DFT results

With PBEsol, we obtain for Mg4As2O9 (P-3c1) (in the Mg4Ta2O9 lattice) a calculated lowest direct bandgap of 2.481 eV.

Calculations on Pb3Si3N8 (P-6) with MACE-MPA-0 (machine-learned potential) yield an E_form of 0.03 eV atom⁻¹.